{"formula": "SrAg2Au", "sg": "R3m", "xc": "MACE-MPA-0 (machine-learned potential)", "lowest zone-center optical phonon frequency (negative if imaginary) [cm^-1]": 44.29}
{"formula": "InAs", "sg": "Pa-3", "xc": "PET-MAD-S 1.6+D3(BJ) (machine-learned potential)", "lowest zone-center optical phonon frequency (negative if imaginary) [cm^-1]": 51.04}